cerium-doped ZrO2 in the polar Pca2_1 phase, Ce on 6.25% of cation sites, 0 GPa, one Zr30Ce2O64 quasirandom supercell, spatially uniform +P to −P switching, tetragonal pathway by DFT (r2SCAN) (remark: the same calculation in r2SCAN+rVV10 missed its lab check; real films switch at far lower fields) -> forward-switching intrinsic Ec, from the steepest gradient of the energy–polarization path 8.6 MV/cm, intrinsic coercive field from the maximum slope of the switching path, backward 8.3 MV/cm
polar orthorhombic (Pca21) Hf0.5Zr0.5O2 with Al on 6.25% of the cation sites and compensating vacancies on 1.56% of the O sites, unstressed, a single quasi-random Hf15Zr15Al2O63 supercell, uniform P reversal in which polar and spacer layers trade places by DFT (LDA) (remark: the same calculation in r2SCAN+rVV10 missed its lab check; real films switch at far lower fields) -> forward-switching intrinsic Ec, from the steepest gradient of the energy–polarization path 8.0 MV/cm, intrinsic coercive field from the maximum slope of the switching path, backward 6.0 MV/cm
wurtzite AlN with 33.3% Lu on the cation sublattice, uniform switching path through layered-hexagonal, (0001) film, ε_biax = +1%, one quasirandom Al32Lu16N48 cell by r²SCAN+rVV10 (remark: this method missed its lab check; real films switch at far lower fields) -> forward-switching intrinsic Ec, from the steepest gradient of the energy–polarization path 23.8 MV/cm, intrinsic coercive field from the maximum slope of the switching path, backward 23.8 MV/cm
polar orthorhombic (Pca21) Hf0.5Zr0.5O2 with La on 6.25% of the cation sites and compensating vacancies on 1.56% of the O sites, (111)-oriented film at +1% epitaxial strain, biaxial, one Hf15Zr15La2O63 special quasirandom structure, uniform switching through the Pbcm phase, oxygen ions passing through the cation planes by DFT (PBEsol) (remark: the same calculation in r2SCAN+rVV10 missed its lab check; real films switch at far lower fields) -> forward-switching intrinsic Ec, from the steepest gradient of the energy–polarization path 17.6 MV/cm, intrinsic coercive field from the maximum slope of the switching path, backward 16.5 MV/cm
polar orthorhombic (Pca21) Hf0.75Zr0.25O2, 0 GPa, one Hf24Zr8O64 quasirandom supercell, spatially uniform +P to −P switching, tetragonal pathway by DFT (LDA) (remark: the same calculation in r2SCAN+rVV10 missed its lab check; real films switch at far lower fields) -> forward-switching intrinsic Ec, from the steepest gradient of the energy–polarization path 17.0 MV/cm, intrinsic coercive field from the maximum slope of the switching path, backward 17.1 MV/cm
polar orthorhombic (Pca21) Hf0.5Zr0.5O2 with In on 12.5% of the cation sites and compensating vacancies on 3.12% of the O sites, stress-free, one quasi-random Hf14Zr14In4O62 cell, uniform polarization reversal through the tetragonal structure by DFT (r2SCAN) (remark: the same calculation in r2SCAN+rVV10 missed its lab check; the tetragonal structure is distorted; real films switch at far lower fields) -> forward-switching intrinsic Ec, from the steepest gradient of the energy–polarization path 7.0 MV/cm, intrinsic coercive field from the maximum slope of the switching path, backward 6.1 MV/cm
polar orthorhombic (Pca21) HfO2, (101) film, ε_biax = -3%, homogeneous ferroelectric switching, layer-swapping path (polar to spacer, spacer to polar) by DFT (PBEsol) (remark: the same calculation in r2SCAN+rVV10 missed its lab check; real films switch at far lower fields) -> forward-switching intrinsic Ec, from the steepest gradient of the energy–polarization path 10.5 MV/cm, intrinsic coercive field from the maximum slope of the switching path, backward 10.5 MV/cm
polar orthorhombic (Pca21) ZrO2 with Ca on 3.12% of the cation sites and Mo on 3.12% of the cation sites, stress-free, one quasi-random Zr30CaMoO64 cell, uniform polarization reversal through the tetragonal structure by r²SCAN+rVV10 (remark: this method missed its lab check; real films switch at far lower fields) -> forward-switching intrinsic Ec, from the steepest gradient of the energy–polarization path 8.0 MV/cm, intrinsic coercive field from the maximum slope of the switching path, backward 7.6 MV/cm
polar orthorhombic (Pca21) ZrO2 with Gd on 6.25% of the cation sites and compensating vacancies on 1.56% of the O sites, (001) thin film, in-plane biaxial strain 0%, one Zr30Gd2O63 quasirandom supercell, homogeneous ferroelectric switching with the path passing through the tetragonal polymorph by DFT (PBEsol) (remark: the same calculation in r2SCAN+rVV10 missed its lab check; real films switch at far lower fields) -> forward-switching intrinsic Ec, from the steepest gradient of the energy–polarization path 6.2 MV/cm, intrinsic coercive field from the maximum slope of the switching path, backward 4.9 MV/cm
Pca2₁ ZrO2 with Lu on 3.12% and Nb on 3.12% of the cation sites, 0 GPa, one Zr30LuNbO64 quasirandom supercell, spatially uniform +P to −P switching, tetragonal pathway by r²SCAN+rVV10 (remark: this method missed its lab check; real films switch at far lower fields) -> forward-switching intrinsic Ec, from the steepest gradient of the energy–polarization path 10.4 MV/cm, intrinsic coercive field from the maximum slope of the switching path, backward 10.4 MV/cm
Pca2₁ HfO2 with Sc on 3.12% and Nb on 3.12% of the cation sites, unstressed, a single quasi-random Hf30ScNbO64 supercell, uniform P reversal in which polar and spacer layers trade places by DFT (PBEsol) (remark: the same calculation in r2SCAN+rVV10 missed its lab check; another path to the same state is lower; real films switch at far lower fields) -> forward-switching intrinsic Ec, from the steepest gradient of the energy–polarization path 15.4 MV/cm, intrinsic coercive field from the maximum slope of the switching path, backward 15.6 MV/cm
Sc,F-codoped polar orthorhombic ZrO2 (Pca2₁) with Sc on 12.5% of cation sites and F on 6.25% of anion sites, 0 GPa, one Zr28Sc4O60F4 quasirandom supercell, spatially uniform +P to −P switching, tetragonal pathway by DFT (r2SCAN) (remark: the same calculation in r2SCAN+rVV10 missed its lab check; real films switch at far lower fields) -> forward-switching intrinsic Ec, from the steepest gradient of the energy–polarization path 13.8 MV/cm, intrinsic coercive field from the maximum slope of the switching path, backward 11.7 MV/cm
polar orthorhombic (Pca21) HfO2 with Mg on 3.12% of the cation sites and compensating vacancies on 1.56% of the O sites, (111)-oriented film at +3% epitaxial strain, biaxial, one Hf31MgO63 special quasirandom structure, uniform switching through the Pbcm phase, oxygen ions passing through the cation planes by DFT (r2SCAN) (remark: the same calculation in r2SCAN+rVV10 missed its lab check; real films switch at far lower fields) -> forward-switching intrinsic Ec, from the steepest gradient of the energy–polarization path 19.2 MV/cm, intrinsic coercive field from the maximum slope of the switching path, backward 18.9 MV/cm
polar orthorhombic (Pca21) Hf0.5Zr0.5O2 with Ge on 3.12% of the cation sites and uncompensated vacancies on 1.56% of the O sites, stress-free, one quasi-random Zr16Hf15GeO63 cell, uniform polarization reversal through the tetragonal structure by DFT (r2SCAN) (remark: the same calculation in r2SCAN+rVV10 missed its lab check; real films switch at far lower fields) -> forward-switching intrinsic Ec, from the steepest gradient of the energy–polarization path 14.6 MV/cm, intrinsic coercive field from the maximum slope of the switching path, backward 6.1 MV/cm
polar orthorhombic (Pca21) ZrO2 with Mg on 3.12% of the cation sites and compensating vacancies on 1.56% of the O sites, stress-free, one quasi-random Zr31MgO63 cell, uniform polarization reversal with oxygen crossing the cation planes, through Pbcm by DFT (PBEsol) (remark: the same calculation in r2SCAN+rVV10 missed its lab check; real films switch at far lower fields) -> forward-switching intrinsic Ec, from the steepest gradient of the energy–polarization path 14.2 MV/cm, intrinsic coercive field from the maximum slope of the switching path, backward 14.2 MV/cm
polar orthorhombic ZrO2 containing Ce on 12.5% of the cation sites in a planar arrangement, adjacent cation planes normal to the b axis being filled in turn, unclamped Zr28Ce4O64 supercell, homogeneous polarization inversion via centrosymmetric Pbcm, O shifting across the cation planes by r²SCAN+rVV10 (remark: this method missed its lab check; real films switch at far lower fields) -> forward-switching intrinsic Ec, from the steepest gradient of the energy–polarization path 12.6 MV/cm, intrinsic coercive field from the maximum slope of the switching path, backward 12.6 MV/cm